formula & system & functional & remark & result \\
\hline
bare molybdenum(110) & reaction MoF6 → MoF4* + F* + F* at a full inhibitor layer of aniline (bound by aniline → C6H6N* + ½ H2; 2.6 per nm²), simulation cell cross-section 1.54 nm² & r2SCAN+rVV10 & the inhibitors move aside, over an unknown barrier & shortest of the 3 reacting Mo–F distances at the transition state 2.17 Å; TS Mo–F distance (reacting, longest of 3) 4.69 Å; reacting Mo–Mo distance in the transition state 4.17 Å \\
bare W(110) & reaction MoF6 → MoF5* + F* at a full inhibitor layer of aniline (bound by aniline → C6H6N* + ½ H2; 2.7 per nm²), less one molecule per cell,, 1.48 nm² cell & r2SCAN+rVV10 & an unconfirmed saddle & transition-state Mo–F distance (reacting atoms) 2.59 Å; transition-state Mo–W distance (reacting atoms) 2.91 Å; transition-state F–W distance (reacting atoms) 2.28 Å \\